First-principles data

Sr$_{4}$Au$_{3}$Sb (I4/mmm), +1% (001) biaxial strain; r2SCAN; mean atomic volume: 29.5 Å³ per atom